Calculated properties

Q: What does r2SCAN give for tetragonal CeO<sub>4</sub>Ra<sub>2</sub> (No. 139)?
A: The bulk modulus is 92 GPa.